Computed values

With PBEsol on r2SCAN geometries, we obtain for one impact of a neutral 25 eV Kr atom on Mo(110) with 0.5 ML O in threefold hollows, (2×1) (incident along the surface normal, aim point 0.1 Å from the topmost Mo, trajectory 1.77 Å from one O (1.1 Å above the top) and 1.78 Å from another O (1.1 Å above the top), T = 0 K) (remark: not checked against measurements; one trajectory, not a mean) a permanent energy change of the relaxed substrate and any sputtered or scattered species at rest, referenced to the unbombarded substrate and free projectile of 0.34 eV.